When orthorhombic DyPdSn in Pnma, No. 62 is calculated with r2SCAN meta-GGA, the bulk modulus B0 is 102 GPa.
When tetragonal Pd₇AgAs₂ in I4/mmm, No. 139 is calculated with r2SCAN meta-GGA, the interband ε2 at 3 eV is 12 and the interband ε2 at 5 eV is 5.0.
We ran r2SCAN meta-GGA on monoclinic Au₃Sn₂Bi in P2₁/m, No. 11 and found that its interband ε2 at 3 eV is 6.0 and its interband ε2 at 5 eV is 4.5.
When RhPdGe2 in P21/m is calculated with r2SCAN meta-GGA, the worst-axis resistivity scaling figure of merit ρ0 × λ is 32.4 ×10⁻¹⁶ Ω m².